Calculations on Zn2SnO4 (P4122) with Ce on 25% of the Sn sites (3.1×10²¹ cm⁻³) (periodic array of neutral dopants, at the undoped r2SCAN lattice, no spin-orbit coupling) with TASK on r2SCAN geometries (remark: the same calculation in HSE06 missed its lab check; other states lie between the host-like edges) yield a calculated bandgap shift upon doping, measured between the host-like band edges of 0.304 eV. With harmonic transition-state theory on rev-vdW-DF2, we obtain for bond cleavage in NH3* to yield NH2* and H* on Mo(321) with an acetylacetonate adlayer of 1.8 ligands nm⁻² (1.67 nm² cell, acac: acetylacetonate) (remark: this method missed its lab check on clean surfaces' barriers; the layer has a lower arrangement that the search missed) a log10 of the forward rate coefficient in s⁻¹ at 200 °C of 6.6, a log10 of the forward rate coefficient in s⁻¹ at 300 °C of 7.6, a log10 of the forward rate coefficient in s⁻¹ at 400 °C of 8.3 and a log10(k_rev/s⁻¹) at 300 °C, per site at unit coverages of -5.1. Calculations on a neutral Al atom on Ge's site in clean Ge(001)-(2×1) (1.28 nm² surface cell) with HSE06-D3(BJ)//r2SCAN+rVV10 (remark: r2SCAN+rVV10 missed its lab check) yield an E_seg, 9th → 2nd layer (negative if favorable) of -0.03 eV. Calculations on Si on Ga's site next to a vacancy of Ga in zinc-blende GaP [F-43m] (charge 0, Cs symmetry, local vibrational mode: the 4th highest of 4, mostly of atoms other than the defect's Si, in a phonon gap) with DFT (r2SCAN) (remark: the ground state's spin is unsure) yield a fractional contribution to the mode kinetic energy from a P neighbour 2.24 Å away from the Si of the defect of 0.40, a mode kinetic energy fraction on the larger contributor of 2 nearby Ga atoms of 0.13, a mode kinetic energy fraction on the smaller contributor of 2 nearby Ga atoms of 0.11, a proportion of the vibrational mode's kinetic energy localised on the silicon of the defect of 0.07, a fractional contribution to the mode kinetic energy from a P neighbour 2.30 Å away from the Si of the defect of 0.06 and a kinetic energy distribution (KED) fraction for one phosphorus atom in the vicinity of the defect of 0.02. Calculations on outward diffusion of C at the stepped Ru(10-15) surface (1.0 C atoms/nm², from its most stable site 2.15 to 4.3 Å deep to that up to 2.15 Å deep) with RPBE on rescaled rev-vdW-DF2 geometries (remark: the same calculation in rev-vdW-DF2 missed its lab check) yield an overall activation energy (no ZPE) of 1.51 eV. Calculations on an O atom (bonded to 1 Ga and 3 Zn; 3.05 Å from the defect) at an O vacancy holding one H (charge -1; as H on metal; the missing O was bonded to 2 Ga and 1 Zn; nearest metals Zn at 1.8 Å, Ga at 1.9 Å, Ga at 2.1 Å, Zn at 2.7 Å and Ga at 3.4 Å) in gallium zinc oxide (amorphous, 1 Ga per 2 Zn) with LAK on r2SCAN geometries (remark: such values missed their lab check; a learned potential made the glass; metals trap two of the electrons, and in HSE06 such forms are almost never as stable as charge +1) yield a ¹⁷O quadrupole coupling constant (C_Q) of 2.10 MHz. Calculations on an O vacancy near the interface of orthorhombic HfO2(100) on amorphous SiO2 (5.7 Å into the amorphous SiO2 from interface 1, at a site bonded to 2 Si) with hybrid DFT (HSE06) (remark: one site in one model; a metastable level; includes a wider rearrangement of the stack; this method missed its lab check; includes rebonding) yield a vertical charge transition level (+1 → 0, at the charge-+1 geometry) above the valence band edge of orthorhombic HfO2 of 5.61 eV, a structural relaxation energy after vertical charging, q = +1 to q = 0 of 3.77 eV and a mass-weighted distortion ΔQ (+1/0) of 14.2 amu^½ Å. With PBEsol ΔSCF on r2SCAN geometries, we obtain for a complex of chlorine on the sulfur site and molybdenum on the tungsten site (Cl_S–Mo_W) in tungstenite (tungsten disulfide) [P6_3/mmc, no. 194] (2H polytype, at the measured lattice, charge +1, atom: S with 2 W at 2.39 Å and 1 Mo at 2.40 Å, 2.4 Å from the defect) (remark: such values missed their lab check, which had only other elements) a S 2p binding energy shift with respect to the pristine bulk of 0.45 eV.